Computed values

Formula & Symmetry & System & Method & Remark & Result \\
\hline
hexagonal La7Rh3 & P63mc, hexagonal & barium substitutional on lanthanum (site 2 of 3), 1 out of 28 & r²SCAN & - & unit-cell parameter a 10.14 angstrom; c lattice constant 6.649 angstrom; mean dopant–neighbour distance over the 2 closest atoms 3.122 angstrom; volume change per atom 1.267 % \\
monoclinic ordered ZnSe0.5Te0.5(010) slab & Cm, monoclinic & 8.3 Å thick layer & r²SCAN & - & surface energy σ 0.33 J/m^2 \\
orthorhombic CsPbI2Br & Cmc21, orthorhombic & - & HSE06 & - & calculated bandgap 3.15 eV \\
monoclinic ordered Ge0.5Si3Sn0.5C3 & Cm, monoclinic & neutral silicon vacancy (site 2 of 6), cell size N_atoms = 28 & r²SCAN & - & mean radial displacement of the defect's first coordination shell (positive outward) 0.028 angstrom; maximum atomic displacement in the host lattice 1.812 angstrom \\
tetragonal SrRhCoAs2 & I-4m2, tetragonal & - & PET-OMat-S (machine-learned potential) & - & E_f -0.67 eV atom⁻¹ \\
tetragonal YRe4Si2(001) slab & P42/mnm, tetragonal & 6.2 Å thick layer & GGA-PBEsol & - & workfunction 4.73 eV \\
tetragonal Nb3B2 & P4/mbm, tetragonal & - & mBEEF & - & E_f -0.64 eV atom⁻¹ \\
tetragonal ordered Ta3W0.5Mo0.5(100) slab & I4/mmm, tetragonal & 6.9 Å thick layer & HSE06 & doubtful: it includes the strain energy of another functional's geometry & surface energy σ 2.90 J/m^2 \\
triclinic InSb2Se(010) slab & P-1, triclinic & 14.0 Å thick layer & LDA & - & electron affinity (EA) 4.29 eV \\
cubic Ta12IrRh3 & Fm-3, cubic & - & r²SCAN & - & calculated bandgap 0.00 eV \\
tetragonal Hf2Pt9Ga & P4/mmm, tetragonal & neutral platinum antisite on the hafnium site, 24-site supercell, all Δμ = 0 relative to the elemental phases & r²SCAN & - & defect formation energy 5.23 eV \\
rhombohedral PtNiO2(11-20) slab & R-3m, rhombohedral & 8.5 Å thick layer & HSE06 & not the ground state & density of states within about 0.2 eV of the Fermi energy 0.216 states/eV per atom; DOS spin polarization near EF 64.90 %; maximum spin magnetic moment on a single atom 1.533 μB \\
rhombohedral NiCu2Sn4 & R-3m, rhombohedral & - & r2SCAN+rVV10 & - & density of states within about 0.4 eV of the Fermi energy 0.383 states/eV per atom \\
tetragonal CrPt2Ni & I-4m2, tetragonal & cobalt substitutional on nickel, 1 out of 8 & GGA-PBEsol & - & density of states within about 0.4 eV of the Fermi energy 1.200 states/eV per atom; DOS spin polarization near EF -3.89 %; total spin magnetic moment of the cell 1.642 μB; maximum spin magnetic moment on a single atom 2.252 μB \\
rhombohedral Zn13Al2 & R-3m, rhombohedral & - & optPBE-vdW & - & density of states within about 0.4 eV of the Fermi energy 0.300 states/eV per atom \\
SnS2 & I-42d & Al substituting for Sn, 1 in 10 & GGA-PBEsol & - & ΔE_sub -0.49 eV \\